Simulation summary

[r2SCAN+SOC] CaAu4Ag2 [I4/mmm], (101) surface, 4.3 Å film: work function = 4.93 eV